Simulation summary

rhombohedral Ca2Ba3 [No. 161]; r²SCAN; Ba 5p orbital occupancy per atom: 6.0; centroid of the occupied Ba 5p PDOS (EF = 0): -14.64 eV
trigonal V2AuPdS4 [No. 164]; r²SCAN; minimum Pd–S interatomic distance: 2.28 Å; minimum V–S interatomic distance: 2.33 Å; minimum Au–S interatomic distance: 2.34 Å
orthorhombic MoVB2 [No. 26]; r²SCAN; unscreened plasma frequency: 5.07 eV; rms Fermi velocity ⟨v_F²⟩^(1/2): 4.35 ×10⁵ m/s; figure of merit ρ0λ: 9.45 ×10⁻¹⁶ Ω m²; lowest Drude plasma frequency: 4.66 eV; maximum plasma frequency: 5.72 eV; ρλ along the most favorable axis: 7.85 ×10⁻¹⁶ Ω m²
tetragonal AlRu5Sc2B2 [No. 127]; r²SCAN; optical reflectivity R at 450 nm: 42 %; optical reflectivity R at 550 nm: 36 %; optical reflectivity R at 633 nm: 48 %; optical reflectivity R at 650 nm: 49 %
orthorhombic RbCsSe [No. 62]; r²SCAN+rVV10; volume per atom: 40.1 Å3/atom
monoclinic CuHF3 [No. 14]; r²SCAN; me* (DOS): 24 m_0; effective density of states for electrons at T = 300 K: 2.9e+21 per cm³; energy distance to the next-lowest conduction band with the same spin orientation: 0.00 eV; effective mass of holes: 33 m_0; mdh*: 24 m_0; VB effective density of states at 300 K: 2.9e+21 per cm³
monoclinic Fe2Yb2LiN3 [No. 15]; r²SCAN; Yb 5d orbital occupancy per atom: 1.4; centroid of the occupied Yb 5d PDOS (EF = 0): -3.71 eV; Yb 4f orbital occupancy per atom: 13.6; centroid of the occupied Yb 4f PDOS (EF = 0): -0.33 eV; Fe 3d orbital occupancy per atom: 6.4; centroid of the occupied Fe 3d PDOS (EF = 0): -3.49 eV
orthorhombic NiScSi [No. 62]; r²SCAN; DOS at the Fermi level: 0.43 per eV per atom
ScRhIrIn [F-43m]; r²SCAN (remark: metallic, and in good metals electrons carry most of the heat); K/G: 2.18; longitudinal sound velocity vL: 5.01 km/s; shear wave velocity: 2.67 km/s; Debye sound velocity vD: 2.98 km/s; T_Debye: 349 K; minimum phonon thermal conductivity: 0.89 W/(m K)
orthorhombic InRuSc [No. 63]; r²SCAN; Sc 3d orbital occupancy per atom: 1.8; centroid of the occupied Sc 3d PDOS (EF = 0): -2.24 eV; Ru 4d orbital occupancy per atom: 7.5; centroid of the occupied Ru 4d PDOS (EF = 0): -2.28 eV; In 5s orbital occupancy per atom: 1.1; centroid of the occupied In 5s PDOS (EF = 0): -6.51 eV
tetragonal In3Pt12Sb [No. 123]; r²SCAN; unscreened plasma frequency: 2.51 eV; rms Fermi velocity ⟨v_F²⟩^(1/2): 2.66 ×10⁵ m/s; figure of merit ρ0λ: 22.6 ×10⁻¹⁶ Ω m²; lowest Drude plasma frequency: 1.74 eV; maximum plasma frequency: 2.81 eV; ρλ along the most favorable axis: 18.5 ×10⁻¹⁶ Ω m²
tetragonal Au3Pd4Fe [No. 123]; r²SCAN; ⟨ε2^inter⟩ (800–2500 nm): 38
cubic Sr2LiNaH6 [No. 225]; r²SCAN; me* (DOS): 0.88 m_0; effective density of states for electrons at T = 300 K: 2.1e+19 per cm³; ΔE to next CB: 1.05 eV; effective mass of holes: 0.53 m_0; mdh*: 1.1 m_0; VB effective density of states at 300 K: 2.9e+19 per cm³
Zr2FeGe2 [C2/m]; r²SCAN; mean atoms-in-molecules (AIM) basin volume for Zr: 15.6 Å3; mean atoms-in-molecules (AIM) basin volume for Fe: 13.9 Å3; mean atoms-in-molecules (AIM) basin volume for Ge: 20.6 Å3
orthorhombic HgGdKTe3 [No. 63]; r²SCAN+rVV10; me* (DOS): 0.28 m_0; effective density of states for electrons at T = 300 K: 3.7e+18 per cm³; energy distance to the next-lowest conduction band with the same spin orientation: 0.30 eV; effective mass of holes: 0.48 m_0; mdh*: 0.73 m_0; VB effective density of states at 300 K: 1.6e+19 per cm³
orthorhombic AlRu2YC [No. 63]; r²SCAN; mean atoms-in-molecules (AIM) basin volume for Y: 14.5 Å3; mean atoms-in-molecules (AIM) basin volume for Ru: 21.8 Å3; mean atoms-in-molecules (AIM) basin volume for Al: 7.1 Å3; mean atoms-in-molecules (AIM) basin volume for C: 12.8 Å3